Simulation summary

[r2SCAN+rVV10] C10H12AgAsF6N4 in C2/c: F 2p orbital occupancy per atom = 5.4, normalized first moment of the occupied F 2p projected density of states about the VBM = -5.43 eV
[DFT (r2SCAN)] SrPd in Pnma: optical absorption per unit volume of a small spherical particle in water between 400 and 700 nm = 25 μm²/μm³, optical absorption per unit volume of a small spherical particle in water between 700 and 1350 nm = 6.9 μm²/μm³
[r2SCAN+rVV10] SrCaY2Se4 in P2/m: ε_2^inter(3 eV) = 0.78, ε_2^inter(5 eV) = 5.3
[r2SCAN+U] YCu3Pt4O12 in Im-3: Cu–O nearest-neighbor distance = 1.96 Å, Pt–O nearest-neighbor distance = 2.03 Å, Y–O nearest-neighbor distance = 2.58 Å
[DFT (r2SCAN)] elpasolite Rb2NaHoF6: mean Bader effective charge Q_B of Rb = 0.91 e, mean Bader effective charge Q_B of Na = 0.90 e, mean Bader effective charge Q_B of Ho = 2.31 e, mean Bader effective charge Q_B of F = -0.84 e
[r2SCAN+rVV10] C5H5N6NaO in P2_1/c: mean Bader effective charge Q_B of Na = 0.88 e, mean Bader effective charge Q_B of C = 0.66 e, mean Bader effective charge Q_B of O = -1.26 e, mean Bader effective charge Q_B of N = -0.75 e, mean Bader effective charge Q_B of H = 0.31 e
[r2SCAN+rVV10] SrGa4Se7 in Pmn2_1: conduction-band effective mass = 0.43 m0
[r2SCAN+rVV10] Ra3Mg2As4 in C2/m: theoretical band gap = 0.00 eV